Calculated properties

gold bismuth oxide AuBiO2 (P4mm); optB88-vdW; formation energy from the elements: -0.5 eV atom⁻¹